| crystal | case | method | remark | initial-state O 1s core-level binding energy shift relative to the O average in the defect-free film [eV] | initial-state chemical shift of the O 1s XPS binding energy from the same atom's defect-free value [eV] |
|---|---|---|---|---|---|
| a-InGaZnO4 (low density, 5.53 g/cc) | O atom (bonded to 2 In and 2 Zn; 2.95 Å from the defect) at an O vacancy holding one H (charge -1; as H on metal; the missing O was bonded to 1 In and 2 Ga; nearest metals Ga at 1.6 Å, In at 2.3 Å, Ga at 2.6 Å, Zn at 3.5 Å and Ga at 3.5 Å) | DFT-r2SCAN | not checked against measurements; a learned potential made the glass; metals trap two of the electrons, and in HSE06 such forms are almost never as stable as charge +1; includes a lasting rearrangement of the glass; without the cell's charged background, about 0.2 eV higher per unit of positive charge; with the core hole its sign may differ | -0.49 | -0.02 |